| formula | space group | case | method | remark | result |
|---|---|---|---|---|---|
| B1-MgO/B1-CaO (111) superlattice | - | space group R-3m, 1 then 1 cation planes repeated, stress-free, pseudocubic axes c ≥ b ≥ a | PBEsol on r²SCAN+rVV10 geometries | not checked against measurements | average BEC of Mg along a 2.09 e; mean Mg BEC along b 2.09 e; average c-axis Born charge of magnesium 2.09 e; average BEC of Ca along a 2.31 e; mean Ca BEC along b 2.31 e; average c-axis Born charge of calcium 2.31 e |
| Ru(0001) (clean surface) | - | Ta atom (in C8H24N4Ta; bonded to 4 N, and to 3 Ru of the surface) of the adsorbed product of the step Ta(NMe2)5 → Ta(NMe2)4* + NMe2*, surface concentration Γ = 0.99 nm⁻² | r²SCAN on r²SCAN+rVV10 geometries | the product may have lower forms | ground-state QTAIM charge of Ta 2.11 e; Q_Bader of Ta (final state, incl. core-hole charge) 1.64 e; extra electrons in the adsorbate's Bader volumes with the core hole relative to the ground state (overestimate of charge transfer) 1.18 |
| zinc-blende GaAs | F-43m | As on Ga's site, net spin 1 μB at charge +1 and 0 μB at charge 0 | r²SCAN + one-dimensional multiphonon theory with HSE06 coupling | this level is far from its measurements; other routes probably dominate; such values missed their lab check badly, and real capture can be far faster | direct multiphonon electron capture cross-section at 300 K, charge state +1 1.1e-15 cm²; hole capture cross-section σ_p at 300 K via direct multiphonon emission, defect charge q = 0 before capture 1.3e-23 cm² |
| cubic W (wolfram) | Im-3m | solute element Cu at the (110)-oriented free surface, (5 4 -1) vicinal slab, no reconstruction, steps ∥ [1-11], terraces 11.6 Å across, 1 Cu/8.2 Å of step, Cu-for-W substitution in the surface layer at mid-terrace | DFT-PBEsol | - | height h above the ideal (unrelaxed) terrace -0.12 angstrom; shortest Cu-W interatomic distance 2.66 angstrom |
| fluorine interstitial (F_i) in amorphous In-Zn oxide with In:Zn = 5:1 | - | defect charge -1, fluoride anion with In–F bonds of 2.12 Å, 2.19 Å and 2.35 Å | DFT-r2SCAN | a learned potential made the glass | highest defect-mode frequency in the harmonic, fixed-host approximation 460 cm-1; Bader charge of that F -0.80 e |
| amorphous In-Ga-Zn oxide (In:Ga:Zn = 5:1:6) | - | O atom (bonded to 1 In and 3 Zn at 1.92 to 2.12 Å), defect-free, quenched sample 3 | HSE06 on r²SCAN geometries | such values missed their lab check; a learned potential made the glass | electric quadrupole coupling constant C_Q of the O-17 nucleus -2.67 MHz |
| tetragonal CuAl2 (copper dialuminide) | I4/mcm | palladium dopant on an aluminum site | RPBE + defect scattering theory | not checked against measurements | direction-averaged residual resistivity per atomic percent in the dilute limit 6.12 μΩ cm per at.% |
| adsorbed SiCl2CH3 on Ni/Si-terminated NiSi(111) | - | - | optB88-vdW//rev-vdW-DF2 | the same calculation in rev-vdW-DF2 missed its lab check | reaction energy of formation from gaseous CH4, SiH4, HCl and H2 -2.75 eV |
| gaseous PtBr(CO)⁺ | - | cation of: bromo(carbonyl)platinum | ωB97M-V//ωB97X-D3(BJ) | - | multiplicity of the electronic ground state 1 |
| SiH3CH3* dissociation into CH3* and SiH3* on the Si/Ti-terminated Ti5Si3(0001) surface | - | - | rev-vdW-DF2 | not checked against measurements; the program warned about an electronic state | reaction energy with each species adsorbed separately -0.60 eV |
| beta-Si3N4 | P63/m | Os on Si's site, net spin 1 μB at charge +1 and 0 μB at charge 0 | DD-r²SCAN + one-dimensional multiphonon theory with HSE06 coupling | from an extrapolated curve; such values missed their lab check badly, and real capture can be far faster | hole capture cross-section σ_p at 300 K via direct multiphonon emission, defect charge q = 0 before capture 7.2e-23 cm² |
| antiparallel two-layer stack with the lower GaS layer on AbbA sites and the upper HfS2 layer on CbA sites | - | stacking order: bottom → top, anions: uppercase, in-plane lattices: strained to match | HSE06-D3(BJ) on r²SCAN+rVV10 geometries | not checked against measurements; sensitive to the layer spacing, which this method didn't relax | total energy relative to the AbbA BaC-stacked bilayer -17.58 meV per unit cell |
| gas-phase ligand exchange Ru(EtCp)(dmpd) + Al(CH3)3 → Ru(EtCp)(CH3) + Al(dmpd)(CH3)2 | - | dmpd: 2,4-dimethylpentadienyl | PW6B95-D3(BJ)//ωB97X-D3(BJ) | not checked against measurements | singlet TS enthalpy at 298 K with respect to the isolated reactants (step 1 of 2) 59.0 kJ/mol |
| calcium- and silicon-codoped wurtzite AlN, with 8.33% and 8.33% of cation sites occupied, respectively | - | (0001)-oriented film at -3% biaxial strain, single Al40Ca4Si4N48 special quasirandom structure, monodomain | DFT-r2SCAN | not checked against measurements | elastic constant C11 403 GPa; elastic constant C12 168 GPa; elastic constant C13 114 GPa; elastic constant C33 405 GPa; elastic constant C44 90 GPa |
| polar orthorhombic (Pca21) Hf0.5Zr0.5O2 with Ca on 3.12% of the cation sites and compensating vacancies on 1.56% of the O sites | - | (111) film at 0% biaxial strain, one quasi-random Zr16Hf15CaO63 cell, uniform polarization reversal with oxygen crossing the cation planes, through Pbcm | DFT-PBEsol | the same calculation in r2SCAN+rVV10 missed its lab check; real films switch at far lower fields | intrinsic coercive field from max. dE/dP along the path, forward switching 18.6 MV/cm; E_c,int from the path's maximum slope, backward direction 16.9 MV/cm |
| the aqueous equilibrium [Hg(H2O)6]²⁺ + C6H4N3⁻ ⇌ [Hg(C6H5N3)(OH)(H2O)2]⁺ + 3 H2O | - | ligand, in any protonation state: benzotriazole | ωB97M-V/SMD//B3LYP-D4 with no outer waters | this method missed its lab check; the method's mean absolute error on like measurements is 8.1 log units | common logarithm of the equilibrium binding constant at 25 °C 16.7; standard Gibbs energy of reaction (Δ_rG°) at 25 °C -95.3 kJ/mol |
| the gas-phase reaction As(CF3)Cl2 → AsCl2 + CF3 | - | - | a collision-limit estimate on ωB97M-V//PBE0-D3(BJ) | not checked against measurements | log10 of the upper-bound first-order rate constant (s⁻¹) in the high-pressure limit at 200 °C -7.1; log10 of the upper-bound first-order rate constant (s⁻¹) in the high-pressure limit at 300 °C -2.5; log10 of the upper-bound first-order rate constant (s⁻¹) in the high-pressure limit at 400 °C 0.6 |
| a-TiO2 with a surface OH coverage of 4.1 per nm² | - | reaction O-H* + MoCl5 → O-MoCl4* + HCl at a full inhibitor layer of acetylacetone (enol) (bound by Hacac + OH* → C5H7O2* + H2O; 2.0 per nm²), less one molecule per cell,, 1.46 nm² surface unit cell | rev-vdW-DF2//r²SCAN+rVV10 | not checked against measurements; one patch of a glass that a learned potential made | energy of the transition state with respect to the separated reactants -0.82 eV; ΔE‡ (from the adsorbed state) 0.19 eV; change in transition-state energy on inhibition, inhibited minus uninhibited, most favourable site on each surface -0.11 eV; reaction energy from the separated reactants to the adsorbed products -1.18 eV; overall reaction energy, separated reactants to separated products -0.72 eV |
| gas-phase dissociative electron attachment e⁻ + Ni(MeCp)F → Ni(MeCp) + F⁻ | - | - | B2GP-PLYP-D3(BJ)//ωB97X-D3(BJ) | not checked against measurements | 0 K thermochemical threshold energy 1.33 eV |
| α-cristobalite SiO2(101) surface with 4.9 single silanol groups per nm² | - | Al atom (in AlCl3HHfO2; bonded to 2 O, and to 2 O of the surface) of the adsorbed product of the step Al-O-H* + HfCl4 → Al-O-HfCl3* + HCl (earlier: AlMe3 monomer binds at O-H and loses Me as CH4, then H2O replaces the grafted group's Me with OH, releasing CH4 (twice)), surface concentration Γ = 0.61 nm⁻² | PBEsol ΔSCF on r²SCAN+rVV10 geometries | not checked against measurements; the product may have lower forms | Al 2p3/2 XPS binding energy relative to that of Al with 3 C neighbours in trimethylaluminium vapour 0.74 eV |
| reaction Rh(C2H4)2Cp(g) + 9/2 N2H4(g) → Rh(s) + 9 HCN(g) + 11 H2(g) | - | - | rev-vdW-DF2 | this method missed its lab check, putting depositions too far uphill | ΔE_elec of reaction 9.96 eV; Gibbs reaction energy at 200 °C, all gases at 1 bar each -2.53 eV; Gibbs reaction energy at 300 °C, all gases at 1 bar each -4.52 eV; Gibbs reaction energy at 400 °C, all gases at 1 bar each -6.55 eV |
| OH on S's site in free-standing monolayer 1T-PtS2 | - | - | rev-vdW-DF2 | its spin or shape changed in this method; not checked against measurements | formation energy when neutral (from O2 gas, H2 gas and α-S) -0.50 eV |
| an O vacancy in amorphous In-Zn oxide (In:Zn = 1:3) | - | - | HISS | a learned potential made the glass; leaves out levels buried in the valence band; some of its traps are shallow in r2SCAN, and may ionise in a larger cell | SD over sites of the filled KS defect level, q = 0 0.40 eV |
| hydroxylated monoclinic HfO2(-111) with terminal OH, bridging OH and H2O densities of 2.3, 2.3 and 2.3 nm⁻², respectively | - | etch step *Hf + *OH + HBr(g) → *Hf-Br + H2O(g) (HBr turning OH into H2O), surface unit cell of 1.31 nm² | r²SCAN+rVV10 | not checked against measurements; no saddle was found | ΔE‡ relative to the initial state 0.00 eV; max_(i<j) (E_j − E_i) along the reaction path, including desorption 1.17 eV |